Simulation summary

Task: estimate the DFT-HSE06 result for LiSrZnF6 [P312].
Answer: calculated band gap 0.00 eV

Task: estimate the DFT (LDA) result for trigonal PtSrSeO6 [P312, no. 149] (constrained to the SrPtWO6 lattice).
Answer: mean electronic relative permittivity 5.118, long-wavelength refractive index (mean over directions) 2.262 and birefringence (extraordinary less ordinary index) -0.639

Task: estimate the DFT-r2SCAN result for tetragonal IrMo2 [I4/mmm, no. 139].
Answer: volume 15.2 Å³/atom

Q: What does DFT-PBEsol give for rhombohedral InNaSeTe [R3m, no. 160] (remark: doubtful)?
A: The hole mass (harmonic mean over directions) is 0.509 m_e.

Q: What does rVV10 give for triclinic InSeS2 [P1, no. 1]?
A: The highest zone-centre vibration of the computed cell is 326.8 cm⁻¹ and the energy of mixing from InSe3 and InS3 in the P1 structure is -1.295 meV/atom.

Q: What does DFT-PBEsol give for NaLiZrSe3 [C2/m] (+1.6% biaxial strain in the (001) plane, other dimensions held) (remark: without LO-TO splitting)?
A: The top optical phonon is 269 cm-1.

Q: What does DFT-r2SCAN give for cubic AlRuSc2 [Fm-3m, no. 225]?
A: The density of states within about 0.2 eV of the Fermi level is 0.524 states/eV per atom, the mean Fermi velocity is 4.808 10⁵ m/s, the shear modulus (Hill average) is 46.59 GPa, the Young's modulus (Hill average) is 123.6 GPa, the elastic constant C11 is 160.1 GPa and the elastic constant C12 is 97.66 GPa.

Task: estimate the PET-MAD-S 1.6 (machine-learned potential) result for Y3Sc2GaN6 [P4/mmm].
Answer: energy of formation -1.64 eV/atom

Task: estimate the MACE-MPA-0 (machine-learned potential) result for orthorhombic ordered Ba0.5Sr0.5Ir2Ge2 [Cmmm, no. 65].
Answer: lowest optical phonon at the zone centre (negative if imaginary) 70.49 cm⁻¹

Task: estimate the DFT-PBEsol result for wurtzite MgTe (-2% [11-20] uniaxial strain) (remark: without LO-TO splitting).
Answer: top optical phonon 264 cm-1

Q: What does PET-OMAD-S (machine-learned potential) give for cubic ZrHf3C [Pm-3m, no. 221]?
A: The shear modulus (Hill average) is 67.12 GPa, the Young's modulus (Hill average) is 172.4 GPa, the elastic constant C11 is 227.0 GPa, the elastic constant C12 is 85.96 GPa, the elastic constant C44 is 64.94 GPa and the Poisson's ratio (Hill average) is 0.284.

Task: estimate the vdW-DF2 result for cubic ordered FeSi0.75Ge0.25 [Im-3m, no. 229].
Answer: volume 11.6 Å³/atom

Q: What does DFT-PBEsol give for tetragonal Ni2ZnSi2 [I4/mmm, no. 139]?
A: The lowest optical phonon at the zone centre (negative if imaginary) is -56.57 cm⁻¹.

Task: estimate the DD-r2SCANH+SOC result for tetragonal TlMgCsF4 [I4mm, no. 107].
Answer: calculated band gap 7.02 eV

Task: estimate the PET-OMat-S (machine-learned potential) result for HfRuNiZn [Pmmm].
Answer: bulk modulus 168 GPa

Q: What does DFT-PBEsol give for trigonal Ir2SrO6 [P-31m, no. 162]?
A: The transverse speed of sound in a polycrystal is 2.151 km/s and the elastic Debye temperature is 300.2 K.

Task: estimate the DFT-HSE06 result for Ca4SeTe3 [Cmmm].
Answer: calculated smallest direct gap 2.329 eV

Task: estimate the DFT-r2SCAN result for hexagonal Rh3LuB2 [P6/mmm, no. 191].
Answer: phonon-limited resistivity at 300 K 36.3 μΩ cm

Task: estimate the DFT-r2SCAN result for cubic HgTa3 [Pm-3n, no. 223].
Answer: density 16.89 g/cm³, mean distance to the nearest neighbour 2.711 Å, lattice constant a 5.267 Å and mean distance from the Hg site to its 12 nearest neighbours 2.945 Å

Q: What does SevenNet-l3i5+D3(BJ) (machine-learned potential) give for tetragonal PbZnP2 [I-42d, no. 122]?
A: The volume is 24.0 Å³/atom.

Task: estimate the DFT-PBEsol result for tetragonal SnZnTi2 [I-4m2, no. 119].
Answer: density of states within about 0.2 eV of the Fermi level 0.710 states/eV per atom, mean Fermi velocity 2.032 10⁵ m/s, shear modulus (Hill average) 39.51 GPa, Young's modulus (Hill average) 106.5 GPa, elastic constant C11 156.3 GPa and elastic constant C12 149.2 GPa

Task: estimate the DFT-PBEsol result for tetragonal ordered Cs0.5K0.25Rb0.25CaSb [I4mm, no. 107] (-0.5% [100] uniaxial strain).
Answer: energy relative to the unstrained cell 0.098 meV/atom and uniaxial stress, positive in tension -0.156 GPa

Q: What does optB88-vdW give for trigonal Al2In4N5As [P3m1, no. 156]?
A: The density of states within about 0.4 eV of the Fermi level is 0.059 states/eV per atom.

Task: estimate the DFT-r2SCAN result for tetragonal ordered Mo0.5W0.5O2 [P-42_1m, no. 113].
Answer: volume 11.1 Å³/atom

Q: What does DFT (LDA) give for monoclinic ordered Ba0.5Ca0.5AuAs0.75P0.25 [Cm, no. 8] (under 2 GPa)?
A: The calculated band gap is 0.00 eV.

Task: estimate the HSE06+BSE result for K2YO6I [Fm-3m].
Answer: binding energy of the lowest direct exciton 1.259 eV and refractive index at 589 nm with excitons 1.917

Q: What does DFT-PBEsol give for tetragonal PtLaGe3 [I4mm, no. 107]?
A: The volume is 19.9 Å³/atom.

Task: estimate the DFT (LDA) result for cubic Co2LiGe [Fm-3m, no. 225].
Answer: elastic constant C44 139.7 GPa, Poisson's ratio (Hill average) 0.256, longitudinal speed of sound in a polycrystal 6.521 km/s, transverse speed of sound in a polycrystal 3.737 km/s and elastic Debye temperature 570.7 K

Task: estimate the DFT-r2SCAN result for epsilon-Bi2O3 (ε_biax = -3% in the (100) plane).
Answer: calculated band gap 2.50 eV
When unstrained Bi2O3 (δ) is measured, the band gap is 2.75 eV (indirect).

Task: estimate the PET-OMat-S (machine-learned potential) result for orthorhombic AlAuLiCa [Cmc2_1, no. 36].
Answer: bulk modulus 45 GPa

Task: estimate the DD-RSH-CAM result for rhombohedral Zn2Pb3Se5 [R3m, no. 160] (ε_biax = -1% in the (0001) plane).
Answer: calculated smallest direct gap 1.397 eV

Task: estimate the r2SCAN+rVV10 result for HfRhCuSi2 [I-4m2].
Answer: density of states within about 0.2 eV of the Fermi level 0.413 states/eV per atom